DFT results

Calculations on the SiFI₂* → SiI₂* + F* step on ZrSi₂(021) with Si termination and axes c < a < b with RPBE//rev-vdW-DF2 yield a forward activation barrier from the adsorbed reactant of 0.86 eV. Calculations on one O adatom on a bare (010)-oriented NiSi surface (Pnma cell with its shortest axis along b) with r²SCAN+rVV10 (remark: the thin slab distorts; the surface is metastable, as it has a lower form) yield a d_TS(ad–Si), shortest, lowest-barrier hop of 1.64 Å, a transition-state height above the clean surface's topmost atom, for the lowest-barrier hop of 1.00 Å, a Bader charge at the saddle point of the lowest-barrier hop of -1.43 e and a Hirshfeld spin moment (absolute value) of the diffusing adatom at the top of the lowest hopping barrier of 0.00 Bohr magnetons.